DFT results

Compound	Space group	Method	Remark	net magnetization [μB per atom]
Al2VO3(OH)3	Pnma, orthorhombic	r2SCAN+U+rVV10	the magnetic order is undecided	0.00